| crystal | case | functional | remark | result |
|---|---|---|---|---|
| dissociation of adsorbed H2O into adsorbed OH and H on O-precovered Ir(211) (9.1 O atoms per nm²) | slab cell with a surface area of 1.09 nm² | harmonic transition-state theory on RPBE//rev-vdW-DF2 | the layer rearranges into a lower form than its reference; the layer rearranges into a higher form than its reference, and a lower one may exist; the layer has a lower arrangement that the search missed; the search may have missed a lower arrangement of the layer | lg(k_rev/s⁻¹) at 300 °C, site-normalised, unit coverages 7.9 |
| reaction Ni(CH3C(CH2)CH3)Cl* → NiCl* + CH3C(CH2)CH3* on Al-terminated NiAl(100) | - | harmonic transition-state theory on optB88-vdW//rev-vdW-DF2 | the same calculation in rev-vdW-DF2 missed its lab check on barriers; the barrier may be too low, as DFT didn't follow the whole path | lg(k_rev/s⁻¹) at 300 °C, site-normalised, unit coverages 5.3 |
| the reaction H2* → 2 H* on Al-terminated Al3Ta(110) precovered with 6.5 I per nm² | 1.4 nm² cell | harmonic transition-state theory on r2SCAN+rVV10//rev-vdW-DF2 | the same calculation in rev-vdW-DF2 missed its lab check on clean surfaces' barriers; the surface itself rearranges; the layer rearranges into a lower form than its reference; the layer has a lower arrangement that the search missed; the layer rearranges into a higher form than its reference, and a lower one may exist; the saddle is mainly another motion than the bond's breaking | lg(k_rev/s⁻¹) at 300 °C, site-normalised, unit coverages 1.7 |
| reaction Ru(tmm)(CO)3* + O* → Ru(CO)3* + CH2C(CH2)CH2O* on Ru(10-11) | tmm: trimethylenemethane | harmonic transition-state theory on rev-vdW-DF2 | this method missed its lab check on barriers; a ligand is bound by another atom than usual; only an estimate, as no saddle converged | lg(k_rev/s⁻¹) at 300 °C, site-normalised, unit coverages 2.6 |
| Si3H8* → SiH3SiHSiH3* + H* on Cl-precovered, Si-terminated Mo3Si(110) (8.9 Cl/nm²) | slab cell with a surface area of 1.35 nm² | harmonic transition-state theory on rev-vdW-DF2 | this method missed its lab check on clean surfaces' barriers; the layer rearranges into a higher form than its reference, and a lower one may exist; the saddle has no imaginary mode on a rigid slab; the barrier may be too low, as DFT didn't follow the whole path; the saddle is mainly another motion than the bond's breaking | lg(k_rev/s⁻¹) at 300 °C, site-normalised, unit coverages -3.2 |
| SiH3Cl(ads) → SiH2Cl(ads) + H(ads) on C54 TiSi2(111) (Si termination, CH3CH(CH3)O precoverage 4.4 nm⁻²) | slab cell with a surface area of 1.36 nm² | harmonic transition-state theory on RPBE//rev-vdW-DF2 | the surface itself rearranges; the layer rearranges into a higher form than its reference, and a lower one may exist; the layer has a lower arrangement that the search missed; counts from the reactant's rearranged layer; the top may be too high, as its layer is in a higher form than the reactant's; the search may have missed a lower arrangement of the layer | lg(k_rev/s⁻¹) at 300 °C, site-normalised, unit coverages 12.3 |
| dissociation of adsorbed SiH2I2 into adsorbed SiH2I and I on Co/Si-terminated CoSi(100) with 8.5 preadsorbed Cl atoms per nm² | slab cell with a surface area of 1.17 nm² | harmonic transition-state theory on r2SCAN+rVV10//rev-vdW-DF2 | the same calculation in rev-vdW-DF2 missed its lab check on clean surfaces' barriers; the surface itself rearranges; the layer rearranges into a higher form than its reference, and a lower one may exist; the saddle has no imaginary mode on a rigid slab; the barrier may be too low, as DFT didn't follow the whole path; the slab's lower magnetic state isn't used | lg(k_rev/s⁻¹) at 300 °C, site-normalised, unit coverages 0.4 |
| bond scission SiH4* → SiH3* + H* on Ru/Si-terminated CsCl-structure RuSi(110) bearing 16.5 Ru per nm² | slab cell with a surface area of 0.97 nm² | harmonic transition-state theory on RPBE//rev-vdW-DF2 | the program warned about an electronic state; no saddle, as the path falls straight to the products; may be too fast, as any rise to the separated fragments isn't counted; a reactant or product has no intact minimum; further bonds break past the saddle | lg(k_rev/s⁻¹) at 300 °C, site-normalised, unit coverages 11.3 |
| reaction Si2H6* → 2 SiH3* on Ni-terminated δ-Ni2Si(100) (axes b < a < c) precovered with 5.7 CO per nm² | slab cell with a surface area of 1.05 nm² | harmonic transition-state theory on optB88-vdW//rev-vdW-DF2 | the same calculation in rev-vdW-DF2 missed its lab check on clean surfaces' barriers; the layer rearranges into a higher form than its reference, and a lower one may exist | lg(k_rev/s⁻¹) at 300 °C, site-normalised, unit coverages 2.3; log10(reaction probability per collision from the gas) at 300 °C, site blocking by the layer ignored 0.0 |
| fragmentation of surface-bound Mo(NH3)P into surface-bound MoP and NH3 on the (001) face of beta-Mo2N terminated by molybdenum and nitrogen | - | harmonic transition-state theory on r2SCAN+rVV10//rev-vdW-DF2 | the same calculation in rev-vdW-DF2 missed its lab check on barriers; the program warned about an electronic state | lg(k_rev/s⁻¹) at 300 °C, site-normalised, unit coverages 7.2 |
| reaction Al(EtCp)I2* → AlI2* + (EtCp)* on Al-terminated Ni2Al3(10-11) | - | harmonic transition-state theory on optB88-vdW//rev-vdW-DF2 | the same calculation in rev-vdW-DF2 missed its lab check on barriers | lg(k_rev/s⁻¹) at 300 °C, site-normalised, unit coverages 4.7; log10 of the reaction probability per incident gas molecule at 300 °C 0.0 |
| reaction Al(CH3CH(CH2)CH3)3Cl* + Co(tmeda)Cl* → Co(CH3CH(CH2)CH3)(tmeda)Cl* + Al(CH3CH(CH2)CH3)2Cl* on Al/Co-terminated CoAl(110) | tmeda: tetramethylethylenediamine | harmonic transition-state theory on optB88-vdW//rev-vdW-DF2 | the same calculation in rev-vdW-DF2 missed its lab check on barriers; a bond is so stretched that an adsorbate may be little more than its pieces; only an estimate, as no saddle converged | lg(k_rev/s⁻¹) at 300 °C, site-normalised, unit coverages -8.7 |